monoclinic V$_2$AgKTe$_2$O$_{12}$ [Cc, monoclinic] by r2SCAN+U → G 65 GPa, elastic modulus (E) 163 GPa
orthorhombic PHF$_4$ [Cmcm, orthorhombic] by HSE → calculated lowest direct bandgap 10.03 eV
Ag3AuIn2Ga2Te8 [P2] by r2SCAN+rVV10 → formation energy per atom -0.29 eV per atom
LiThAgAsP [P3m1], no spin by HSEsol → average volume per atom 20.8 Å³/atom
tetragonal MgLi$_2$GeTe$_4$ [I-4, tetragonal] by r²SCAN → formation energy per atom -0.73 eV per atom
Ba2SnBi2 [Immm] by r2SCAN+rVV10 → bulk modulus K 36 GPa
hexagonal HgP$_2$ [P6$_3$/mmc, hexagonal] by optB86b-vdW → average volume per atom 22.7 Å³/atom
rhombohedral MgCaO$_2$ [R-3m, rhombohedral] by r²SCAN → formation energy per atom -3.00 eV per atom
orthorhombic Ca$_2$N [Pbcn, orthorhombic] by r²SCAN → mass per unit volume 2.49 g/cm3, formation energy with respect to competing phases 190 meV/atom, cohesive energy per atom 3.69 eV per atom, D(E$_F$) 0.22 per eV per atom
orthorhombic LaBN$_2$ [Cmc2$_1$, orthorhombic], (110)-oriented surface by r2SCAN+rVV10 → specific surface energy 1.18 J m⁻²
tetragonal MgTb$_4$As$_4$Te [I-4, tetragonal] by r²SCAN → G 49 GPa, elastic modulus (E) 120 GPa
double perovskite OsFeCa$_2$O$_6$ [P2$_1$/c, monoclinic] by r2SCAN+U → average volume per atom 11.4 Å³/atom
orthorhombic Hf$_3$N$_4$ [Cmcm, orthorhombic], temperature: 300 by Boltzmann equation in r2SCAN → average lattice thermal conductivity at 300 K from the Boltzmann transport equation with r2SCAN 10.55 W m⁻¹ K⁻¹, smallest principal value of the lattice thermal conductivity tensor at 300 K calculated with the r²SCAN functional 7.00 W m⁻¹ K⁻¹, lattice thermal conductivity anisotropy κ$_{max}$/κ$_{min}$ at 300 K (r2SCAN) 2.4, mean phonon Γ/ω (r2SCAN, 300 K) 2.0 %, Wigner coherence term as a fraction of the total lattice thermal conductivity at 300 K (r2SCAN, Boltzmann transport) 4.74 %
trigonal InBr$_3$ [P-3, trigonal] by HSE → calculated VBM–CBM gap 3.17 eV
rhombohedral GeSe, (02-21)-oriented surface by r2SCAN+rVV10 → specific surface energy 0.48 J m⁻²
Zr2H3Se [P-3m1] by GGA-PBEsol → total magnetic moment per atom 0.00 μB per atom
orthorhombic GaKO$_2$ [Pbca, orthorhombic] by r²SCAN → calculated VBM–CBM gap 3.87 eV
trigonal CdCaS$_2$ [P3m1, trigonal] by r²SCAN → average volume per atom 24.7 Å³/atom
ZnB4N4 [P-6m2] by r2SCAN+rVV10 → G 87 GPa, elastic modulus (E) 211 GPa
cubic CdHgCs$_2$F$_6$ [Fm-3m, cubic] by r²SCAN → G 22 GPa, elastic modulus (E) 59 GPa
tetragonal BeHg$_3$S$_4$ [I-42m, tetragonal] by an optimally tuned hybrid (PBE-based, with a spin-orbit correction) → calculated E$_g$,dir − E$_g$,fund (OT hybrid functional) 0.00 eV
cubic Pb$_3$Ac [Pm-3m, cubic], (111)-oriented surface by r²SCAN → specific surface energy 0.52 J m⁻²
rhombohedral MoSc$_6$O$_{12}$ [R-3, rhombohedral] by perturbation theory (r2SCAN) → ε$_∞$ (AMSET input) 5.1
monoclinic Cu$_6$BaO$_4$ [P2$_1$/c, monoclinic] by r2SCAN+U → formation energy with respect to competing phases 26 meV/atom